[r²SCAN+rVV10] Ce3TcI3 (space group P21/m): nearest neighbours (Ce–Tc) = 2.23 Å, nearest neighbours (Ce–I) = 3.17 Å
[r2SCAN meta-GGA] CoTi3 (space group I-42m): nearest neighbours (Ti–Co) = 2.45 Å
[r²SCAN+rVV10] La6SeCl8 (space group R-3): nearest neighbours (La–Cl) = 2.87 Å, nearest neighbours (La–Se) = 2.95 Å
[r²SCAN+rVV10] Bi2Y4Sb (space group I-42d): nearest neighbours (Y–Sb) = 3.09 Å, nearest neighbours (Y–Bi) = 3.13 Å